Calculated properties

formula, symmetry, method, remark, result
AgCu2SbS4, I-42m, PBEsol, -, lowest zone-center optical phonon frequency (negative if imaginary) 41.73 cm⁻¹
Hf5S3Se5Te2, P3m1, r²SCAN+D3(BJ), -, density of states within about 0.4 eV of the Fermi energy 0.191 states/eV per atom
InScAu2Si2, P-6m2, HSE06, -, single-crystal elastic constant C33 156.2 GPa; single-crystal elastic constant C44 43.52 GPa; Hill-averaged Poisson ratio 0.285; polycrystalline P-wave velocity 4.348 km/s; aggregate shear-wave velocity VS 2.385 km/s; Debye characteristic temperature from elastic data 300.9 K
monoclinic Nb4 S5 Se3, #8, LDA, doubtful: it includes the strain energy of another functional's geometry, formation energy -1.07 eV/atom